Simulation summary

1. tetragonal HfVFeNi (No. 99): DFT (r2SCAN) volume 13.5 Å³ per atom
2. tetragonal Cd4S2SeTe (No. 82): DFT (PBEsol) volume 27.8 Å³ per atom
3. monoclinic ordered Mg0.5Cd0.5Se (No. 12): DFT (r2SCAN) volume 21.8 Å³ per atom
4. CsRb3Pt2Bi2Sb2 (Amm2), 1 + 1 superlattice: hybrid DFT (HSE06) volume 38.4 Å³ per atom